crystal  symmetry  case  theory  remark  result
monoclinic hafnia  -  (Vac$_{O}$–Mg$_{Hf}$) defect complex, on the O site with 4 Hf neighbours at a mean 2.20 Å, net spin 1 μB at charge -1 and 0 μB at charge -2, in a metastable form at charge -1  HSE06 + one-dimensional multiphonon theory  depends on where the coupling is taken; such values missed their lab check badly, and real capture can be far faster  direct multiphonon electron capture cross-section at 300 K, charge state -1 3.8e-18 cm²; direct multiphonon electron capture cross-section at 150 K, charge state -1 6.8e-19 cm²; direct multiphonon electron capture cross-section at 450 K, charge state -1 8.5e-18 cm²; electron capture coefficient C$_n$ at 300 K by direct multiphonon capture, initial charge state -1 3.5e-11 cm³/s; thermal activation energy of σ$_n$ near 300 K, electron capture at q = -1 0.06 eV
hexagonal titanium silicon carbide  No. 194  Sc$_{Si}$ defect  r²SCAN  not checked against measurements  dissolution energy of Sc with elemental bulk Sc and Si as reference states 1.42 eV
BN  F-43m  C on N's site next to a vacancy of B, charge -1, spin 1/2, about Cs symmetry, nucleus: N with 3 B at 1.50 to 1.52 Å, with the most spin, mean of 2 alike  HSE  -  PAW-sphere p spin population of the atom 0.317 electrons
cubic silver  No. 225  Os_Ag at the (111) intrinsic stacking fault  r²SCAN  not checked against measurements  segregation energy at the site closest to the fault plane (negative = bound) 0.067 eV; minimum segregation energy among sites near the fault, negative if attractive 0.002 eV